With PET-OMAD-S (machine-learned potential), we obtain for Zr2AgAl (P4/mmm) (+0.5% uniaxial strain along [110]) an E_strain of 0.207 meV/atom and a σ (uniaxial, tension positive) of 0.605 GPa.

Calculations on Li2H4O2BrI (Pmm2, No. 25) (uniaxial [001] strain of +1%, laterally clamped) with SevenNet-0+D3(BJ) (machine-learned potential) yield an E_strain of 0.196 meV/atom and a σ (uniaxial, tension positive) of 0.455 GPa.

Calculations on SnGe2 (P-3m1) (-1% biaxial strain in the (0001) plane) with GFN1-xTB (tight binding) yield an E_strain of 1.772 meV/atom and a mean biaxial stress (tension positive) of -1.083 GPa.

With PET-OMat-S (machine-learned potential), we obtain for HgHfCl6 (R-3, No. 148) (+3% [0001] uniaxial strain) an E_strain of 2.223 meV/atom and a σ (uniaxial, tension positive) of 0.870 GPa.

With LDA, we obtain for beta-InSe (uniaxial [11-20] strain of +1%, laterally clamped) an E_strain of 0.616 meV/atom and a σ (uniaxial, tension positive) of 0.690 GPa.

With GGA-PBEsol, we obtain for KZrF5 (Immm, No. 71) ((001)-plane biaxial strain: -1.5%, cell clamped out of plane) an E_strain of 3.160 meV/atom and a mean biaxial stress (tension positive) of -1.754 GPa.

Calculations on InGaAsSb (Pmm2, No. 25) (-4.5% [100] uniaxial strain) with MACE-MPA-0+D3(BJ) (machine-learned potential) yield an E_strain of 9.354 meV/atom and a σ (uniaxial, tension positive) of -2.327 GPa.

With GGA-PBEsol, we obtain for Al2PAs (P3m1, No. 156) (+1.2% isotropic strain within the (0001) plane) an E_strain of 3.269 meV/atom and a mean biaxial stress (tension positive) of 2.012 GPa.

Calculations on VB2 (R-3m, No. 166) (-1.6% [0001] uniaxial strain) with SevenNet-0 (machine-learned potential) yield an E_strain of 2.303 meV/atom and a σ (uniaxial, tension positive) of -5.436 GPa.

Calculations on TlCdRhCl6 (P312, No. 149) ((10-10)-plane biaxial strain: +1%, cell clamped out of plane) with GGA-PBEsol yield an E_strain of 0.787 meV/atom and a mean biaxial stress (tension positive) of 0.447 GPa.

With Tersoff (force field), we obtain for SiC (I212121, No. 24) (+0.5% isotropic strain within the (001) plane) (remark: doubtful: it relaxed to a cell whose proportions differ from the given one's by over 8%) an E_strain of 0.604 meV/atom and a mean biaxial stress (tension positive) of 1.723 GPa.

With GGA-PBEsol, we obtain for Cu4Zn2Si2Se5S3 (P1) (+2.25% shear strain between [001] and [100]) an E_strain of 0.855 meV/atom and a shearing stress (τ) of 0.625 GPa.

Calculations on Ga2At3 (I41/amd) (-1.5% biaxial strain in the (110) plane) with GGA-PBEsol yield an E_strain of 1.726 meV/atom and a mean biaxial stress (tension positive) of -0.547 GPa.

With vdW-DF2, we obtain for AlInSbBi (Pmm2, No. 25) (-1.6% isotropic strain within the (010) plane) an E_strain of 4.017 meV/atom and a mean biaxial stress (tension positive) of -1.047 GPa.

Calculations on Co4PtAl5 (P4/mmm, No. 123) (applied [110]–[001] shear of +1.12%) with MACE-MPA-0 (machine-learned potential) yield an E_strain of 0.559 meV/atom and a shearing stress (τ) of 1.314 GPa.

Calculations on YAlO3 (Imma, No. 74) (uniaxial [100] strain of -3%, laterally clamped) with SCAN+rVV10 yield an E_strain of 13.10 meV/atom and a σ (uniaxial, tension positive) of -13.69 GPa.

With MACE-MPA-0 (machine-learned potential), we obtain for SiGe (P-6m2, No. 187) (+0.5% isotropic strain within the (0001) plane) an E_strain of 0.611 meV/atom and a mean biaxial stress (tension positive) of 0.888 GPa.

With PET-OMat-S (machine-learned potential), we obtain for InAu2Sb (R-3m, No. 166) (uniaxial [1-100] strain of +2.4%, laterally clamped) (remark: doubtful: it relaxed to a cell whose proportions differ from the given one's by over 8%) an E_strain of 3.030 meV/atom and a σ (uniaxial, tension positive) of 1.623 GPa.

With MACE-MPA-0 (machine-learned potential), we obtain for Ba4GeP (P4/mmm) (+3.6% shear strain between [110] and [001]) an E_strain of 0.961 meV/atom and a shearing stress (τ) of 0.209 GPa.

With r²SCAN, we obtain for open-framework Si (Si24) (Cmcm) (-0.5% biaxial strain in the (010) plane) an E_strain of 0.618 meV/atom and a mean biaxial stress (tension positive) of -0.924 GPa.

Calculations on ilmenite-type ZnTiO3 (R-3) (+2.25% uniaxial strain along [0001], other dimensions held) with PET-OMat-S+D3(BJ) (machine-learned potential) yield an E_strain of 3.808 meV/atom and a σ (uniaxial, tension positive) of 5.102 GPa.

With PBEsol+U, we obtain for YVO4 (I41/amd, No. 141) (-1.5% isotropic strain within the (001) plane) an E_strain of 4.822 meV/atom and a mean biaxial stress (tension positive) of -4.052 GPa.

With r2SCAN+D3(BJ), we obtain for Sn2TiS2Se4 (P-3m1) (+1.5% biaxial strain in the (0001) plane) an E_strain of 4.782 meV/atom and a mean biaxial stress (tension positive) of 2.079 GPa.

With SevenNet-l3i5 (machine-learned potential), we obtain for SnSe2O6 (P21/c, No. 14) (+1.2% isotropic strain within the (100) plane) an E_strain of 0.592 meV/atom and a mean biaxial stress (tension positive) of 0.493 GPa.